Simulation summary

Mn2InN (P6_3/mmc) was studied in DFT-PBEsol (remark: not the ground state), where its D_calc equals 8.328 g/cm3, its avg. NN distance rNN equals 2.161 Å, its cell parameter a equals 2.938 Å, its lattice constant c equals 12.74 Å and its average nearest-neighbor distance at the 3-coordinate Mn site equals 1.948 Å.

CsRbPdSe2 (C2/m) (C2/m ordering, 43% unlike pairs) was studied in DFT-HSE06, where its volume equals 31 Å³/atom.

Within DFT-r2SCAN, MgV2S4 (Fd-3m) (spins up-up-down-down) is found to have a magnetic moment per atom of 0.0 μB per atom.

Within PBEsol+DMFT, CdMnSSe (Pmm2) is found to have a largest paramagnetic-state d-shell local moment at long times of 4.780 μB and a maximum instantaneous local moment of a d shell of 4.802 μB.

Ti2MoCu6 (P6/mmm) (P = 4.5 GPa) was studied in SevenNet-0 (machine-learned potential), where its volume equals 13 Å³/atom.

Within DFT-r2SCAN, CsScH2P2O8 (P21/c) (+1.5% uniaxial strain along [100]) is found to have a min. optical phonon freq. at Γ (imag. as negative) of 36.39 cm⁻¹, an orientationally averaged electronic relative permittivity εr,∞ of 2.715 and a n∞ (orientational average) of 1.648.

Hf2Mn3Ga (R-3m) (at 20 GPa) was studied in DFT-PBEsol, where its electronic density of states near the Fermi level (within about 0.2 eV) equals 0.878 states/eV per atom.

Within DFT-HSE06, Ba2SnSb2 (Immm) is found to have an electronic density of states near the Fermi level (within about 0.2 eV) of 0.309 states/eV per atom.

Zr2VAg (P4/mmm) was studied in MACE-MPA-0 (machine-learned potential), where its min. optical phonon freq. at Γ (imag. as negative) equals 86.32 cm⁻¹.

Within SevenNet-0 (machine-learned potential), MgAl2SnO6 (P-3m1) is found to have a formation energy of -2.4 eV atom⁻¹.

Within PBEsol+DMFT, Fe6Co5Ni (Immm) is found to have a calculated energy gap of 0.0 eV.

Within PET-OMat-S+D3(BJ) (machine-learned potential), In3Al2P3As2 (R3m) (-3.6% biaxial strain in the (0001) plane, other dimensions held) is found to have an E(ε) − E(0) of 34.63 meV/atom and an average in-plane normal stress (+ tensile, − compressive) of -6.775 GPa.

Within MACE-MPA-0 (machine-learned potential), Sc4P3Bi (Pm-3m) (in the Y4P3Bi lattice) is found to have an isotropic shear modulus μ (Hill approximation) of 27.41 GPa, an aggregate Young's modulus Y (VRH) of 64.13 GPa, an elastic tensor component C11 of 54.73 GPa, an elastic tensor component C12 of 21.18 GPa, an elastic tensor component C44 of 38.09 GPa and a VRH Poisson's ratio of 0.170.

DyHO2 (P2_1/m) was studied in HISS, where its largest local spin magnetic moment μ_spin equals 4.928 μB. In experiments on it, the ordered moment is 9.4 μB (monoclinic, for Dy, 4.2 K).

Within DFT-PBEsol, Sc2SbPO6 (R3m) is found to have a directionally averaged hole effective mass (harmonic mean) of 4.478 m₀, an isotropic shear modulus μ (Hill approximation) of 28.70 GPa, an aggregate Young's modulus Y (VRH) of 77.80 GPa, a VRH Poisson's ratio of 0.356 and a longitudinal acoustic velocity (polycrystalline average) of 5.724 km/s.

Ga6TeSe2S3 (P3m1) (uniaxial strain ∥ [1-100]: +1.5%) was studied in BEEF-vdW, where its volume equals 27 Å³/atom.